monoclinic InGaZnO4 (indium gallium zinc oxide) (space group P2/m), Zn_In center, cation-ordered supercell, global-minimum configuration found per charge state by DD-r²SCAN (remark: not checked against measurements) → lowest principal value of the force dipole tensor at defect charge q = -1, Fermi level at the top of the valence band (positive when it dilates the crystal) -6.9 eV, elastic dipole tensor, middle principal component, q = -1, EF at VBM, positive if the defect expands the lattice -5.2 eV, elastic dipole tensor, max. principal value (q = -1, EF at VBM, > 0 for expansion) -4.4 eV